Computed values

- LaMn2Ga2 (space group No. 139): PBEsol (remark: not the ground state; without LO-TO splitting) highest Γ-point phonon frequency 246 cm⁻¹
- SrCdBiF (space group No. 129), +1% uniaxial strain along [110]: vdW-DF2 calculated minimum direct band gap 0.330 eV
- Cu2GeS3 (space group No. 36): r2SCAN electron effective mass 0.15 m₀
- Ti3ZnAlIn (space group No. 139): PBEsol formation enthalpy -0.27 eV atom⁻¹
- CaLaCu2As2 (space group P-3m1): PET-OMat-S (machine-learned potential) bulk modulus K 72 GPa
- Nb3Pd2 (space group I4/mmm), +3% biaxial strain in the (001) plane, other dimensions held: HSE06 calculated bandgap energy 0.00 eV
- In2Ga2BN5 (space group No. 119): WC formation enthalpy -0.34 eV atom⁻¹
- Ti4ZnInN2 (space group No. 187): HSE06 elastic tensor component C33 275.6 GPa, elastic tensor component C44 109.5 GPa, ν (Hill average) 0.216, longitudinal acoustic velocity (polycrystalline average) 6.995 km/s, v_t (polycrystal) 4.210 km/s, Debye temperature from elastic constants 581.0 K
- RuPt5 (space group Cmmm): PBEsol V/N 14.7 Å^3/atom
- β-Cu2HgI4: PBEsol (remark: without LO-TO splitting) highest Γ-point phonon frequency 150 cm⁻¹
- TaCo2B4 (space group Immm): rVV10 electronic DOS in a window of about ±0.2 eV centered on the Fermi energy 0.280 states/eV per atom
- Pt2Au (space group Fd-3m): PBEsol V/N 16.7 Å^3/atom
- Sr2YBiO6 (space group No. 12): PBEsol directional harmonic mean hole mass ⟨1/m_h*⟩⁻¹ 1.656 m₀, Voigt–Reuss–Hill shear modulus 60.96 GPa, modulus of elasticity (Hill average) 157.7 GPa, ν (Hill average) 0.293, longitudinal acoustic velocity (polycrystalline average) 5.703 km/s
- CaGa4 (space group No. 139): LDA V/N 19.1 Å^3/atom
- Zn4SSe2Te (space group No. 121), -3% uniaxial strain along [001]: AM05+U V/N 22.0 Å^3/atom
- Hg4LaCd (space group P4/mmm): PET-OMAD-S (machine-learned potential) (remark: without LO-TO splitting) highest Γ-point phonon frequency 105 cm⁻¹
- Ti2MoPd (space group No. 225): PBEsol formation enthalpy -0.42 eV atom⁻¹
- TiNBr (space group No. 166), -3% uniaxial strain along [11-20]: MACE-MPA-0+D3(BJ) (machine-learned potential) elastic strain energy 4.957 meV atom⁻¹, applied uniaxial stress (σ > 0 for tension) -3.244 GPa
- Li2MgZnSb2 (space group P-4m2): SOGGA directional harmonic mean hole mass ⟨1/m_h*⟩⁻¹ 0.162 m₀, Voigt–Reuss–Hill shear modulus 26.95 GPa, modulus of elasticity (Hill average) 67.12 GPa, elastic tensor component C11 83.25 GPa, elastic tensor component C12 18.60 GPa
- Cr2Fe3CoGa2C2 (space group No. 69): r2SCAN mass per unit volume 7.276 g cm⁻³, mean nearest-neighbour distance 2.060 Å, lattice parameter a 7.559 Å, b-axis lattice constant 7.597 Å, cell parameter along the c axis 7.853 Å, mean Co–neighbor distance (2 nearest neighbors) 1.871 Å
- Cd3HgSb4As4 (space group R3m), +3% biaxial strain in the (0001) plane: HSE06 calculated bandgap energy 0.00 eV
- Y3C2 (space group C2/m): PET-MAD-S 1.6 (machine-learned potential) V/N 21.0 Å^3/atom
- La2RhSe (space group P4/mmm): r2SCAN+SOC V/N 27.4 Å^3/atom
- Li2BaBiP (space group No. 107): PBEsol bulk modulus K 37 GPa